Within r2SCAN+U, the (011) Zn2Ni11O13 surface in Immm (terminated by a half-occupied layer of Ni, with O, Ni, O, Zn, O, Ni, O, Ni, O, Ni, O and Ni beneath) is found to have a change in distance of the outermost Ni atoms from the slab midplane on relaxation of -0.10 angstrom. Within r²SCAN, the (10-11) surface of Co2Ni7 in P-31m (ending in CoNi2 over 3 Ni) is found to have a change in distance of the outermost Ni atoms from the slab midplane on relaxation of -0.12 angstrom and a change in distance of the outermost Co atoms from the slab midplane on relaxation of -0.14 angstrom. Within r²SCAN, the (111) WMo2 surface in Fmmm (terminated by a half-occupied layer of W, with Mo beneath) is found to have a change in distance of the outermost W atoms from the slab midplane on relaxation of -0.22 angstrom. Within r2SCAN+U+rVV10, the (10-10) Cs3Cr2Cl9 surface in P63/mmc (terminated by a half-occupied layer of Cs, with Cl beneath) is found to have a change in distance of the outermost Cs atoms from the slab midplane on relaxation of -0.08 angstrom. Within r2SCAN+U, the (01-12) huntite-type CeSc3(BO3)4 surface (terminated by a half-occupied layer of O, with ScB, a half-occupied layer of O and O beneath) is found to have a change in distance of the outermost O atoms from the slab midplane on relaxation of -0.35 angstrom. Within r²SCAN, the (001) Sc3IrO surface in Cmcm (terminated by a half-occupied layer of O, with Sc beneath) is found to have a change in distance of the outermost O atoms from the slab midplane on relaxation of -0.10 angstrom. Within r²SCAN, the (111) Cr3Al surface in Pm-3n (terminated by a half-occupied layer of Cr, with Al beneath) is found to have a change in distance of the outermost Cr atoms from the slab midplane on relaxation of -0.12 angstrom. the (10-10) hexagonal MoSi2 surface (terminated by a half-occupied layer of Mo, with 2 Si beneath) was studied in r²SCAN, where its change in distance of the outermost Mo atoms from the slab midplane on relaxation equals -0.24 angstrom. the (11-1) monoclinic PrSc3(BO3)4 surface (O-terminated, with 2 O beneath) was studied in r²SCAN, where its change in distance of the outermost O atoms from the slab midplane on relaxation equals -0.10 angstrom. Within r2SCAN+rVV10, the (010) surface of Rb2AgAsS4 in P-1 (ending in Rb over S) is found to have a change in distance of the outermost Rb atoms from the slab midplane on relaxation of -0.28 angstrom. the (001) Ca3Cu2O5 surface in Immm (O-terminated, with Ca beneath) was studied in r²SCAN, where its change in distance of the outermost O atoms from the slab midplane on relaxation equals 0.00 angstrom. The (101) surface of AgMg2AlS4 in I-42m (ending in half a plane of Ag over S) was studied in r²SCAN, where its change in distance of the outermost Ag atoms from the slab midplane on relaxation equals -0.90 angstrom. the (001) YAlSi surface in Cmcm (terminated by a half-occupied layer of Al, with YSi beneath) was studied in r²SCAN, where its change in distance of the outermost Al atoms from the slab midplane on relaxation equals -0.17 angstrom. The (001) surface of AgIn3As2S2 in P-4m2 (ending in half a plane of Ag over S) was studied in r2SCAN+rVV10, where its change in distance of the outermost Ag atoms from the slab midplane on relaxation equals -1.15 angstrom. Within r2SCAN+rVV10, the (001) Y6RhTe2 surface in Pnma (Te-terminated, with Y and Y beneath) is found to have a change in distance of the outermost Te atoms from the slab midplane on relaxation of -0.06 angstrom. Within r2SCAN+rVV10, the (20-1) Au3Sn2Sb2 surface in C2/m (Sn-terminated, with AuSb beneath) is found to have a change in distance of the outermost Sn atoms from the slab midplane on relaxation of -0.01 angstrom. the (100) PtSi surface in P4/nmm (PtSi-terminated, with PtSi beneath) was studied in r²SCAN, where its change in distance of the outermost Pt atoms from the slab midplane on relaxation equals -0.17 angstrom and its change in distance of the outermost Si atoms from the slab midplane on relaxation equals -0.07 angstrom. Within r2SCAN+rVV10, the (101) Ba4In2Te2S5 surface in P4/mbm (Ba-terminated, with Te beneath) is found to have a change in distance of the outermost Ba atoms from the slab midplane on relaxation of -0.39 angstrom. The (102) surface of Cu2AuGaTe4 in I-42m (ending in Cu2AuGaTe4 over Cu2AuGaTe4) was studied in r2SCAN+rVV10, where its change in distance of the outermost Ga atoms from the slab midplane on relaxation equals -0.58 angstrom, its change in distance of the outermost Cu atoms from the slab midplane on relaxation equals -0.80 angstrom and its change in distance of the outermost Au atoms from the slab midplane on relaxation equals -0.53 angstrom. the (01-12) delafossite CuScO2 surface in R-3m (O-terminated, with CuSc beneath) was studied in r²SCAN, where its change in distance of the outermost O atoms from the slab midplane on relaxation equals -0.10 angstrom. Within r²SCAN, the (1-10) CaH4As2O8 surface in P-1 (H-terminated, with O beneath) is found to have a change in distance of the outermost H atoms from the slab midplane on relaxation of -0.38 angstrom. Within r²SCAN, the (111) Ni3Cu surface in Pm-3m (Ni3Cu-terminated, with Ni3Cu beneath) is found to have a change in distance of the outermost Ni atoms from the slab midplane on relaxation of -0.04 angstrom and a change in distance of the outermost Cu atoms from the slab midplane on relaxation of 0.05 angstrom. the (111) Ba2BiInO6 surface in Fm-3m (terminated by a half-occupied layer of Bi, with BaO3 beneath) was studied in r²SCAN, where its change in distance of the outermost Bi atoms from the slab midplane on relaxation equals -0.01 angstrom. Within r²SCAN, the (10-10) K3Ta3O6(BO3)2 surface in P-62m (terminated by a half-occupied layer of O, with K beneath) is found to have a change in distance of the outermost O atoms from the slab midplane on relaxation of -0.07 angstrom. Within r2SCAN+rVV10, the (130) RbLiBr2 surface in Cmcm (Li-terminated, with Rb beneath) is found to have a change in distance of the outermost Li atoms from the slab midplane on relaxation of -0.57 angstrom. Within r²SCAN, the (101) CsV2OS2 surface in P4/mmm (terminated by a half-occupied layer of VO, with S beneath) is found to have a change in distance of the outermost V atoms from the slab midplane on relaxation of -0.20 angstrom and a change in distance of the outermost O atoms from the slab midplane on relaxation of 0.02 angstrom. the (100) Tm2Au2In surface in P4/mbm (terminated by a half-occupied layer of In, with Au beneath) was studied in r²SCAN, where its change in distance of the outermost In atoms from the slab midplane on relaxation equals -0.20 angstrom. Within r²SCAN, the (100) Sc4C3 surface in I-43d (terminated by a half-occupied layer of C, with 2 Sc beneath) is found to have a change in distance of the outermost C atoms from the slab midplane on relaxation of -1.48 angstrom. Within r2SCAN+rVV10, the (210) Mg3ZnTe4 surface in P-43m (terminated by a half-occupied layer of MgZn, with Te beneath) is found to have a change in distance of the outermost Zn atoms from the slab midplane on relaxation of -1.28 angstrom and a change in distance of the outermost Mg atoms from the slab midplane on relaxation of -1.22 angstrom. the (130) Ba3SrO4 surface in Cmmm (terminated by a half-occupied layer of BaSr, with O beneath) was studied in r²SCAN, where its change in distance of the outermost Sr atoms from the slab midplane on relaxation equals -0.17 angstrom and its change in distance of the outermost Ba atoms from the slab midplane on relaxation equals -0.20 angstrom. Within r²SCAN, the (101) BaAu2Al surface in Pnma (Au-terminated, with Ba and Au beneath) is found to have a change in distance of the outermost Au atoms from the slab midplane on relaxation of -0.23 angstrom. The (110) surface of Sc5NiPd4 in P4/mmm (ending in Sc5NiPd4 over Sc5NiPd4) was studied in r²SCAN, where its change in distance of the outermost Ni atoms from the slab midplane on relaxation equals -0.38 angstrom and its change in distance of the outermost Pd atoms from the slab midplane on relaxation equals -0.21 angstrom.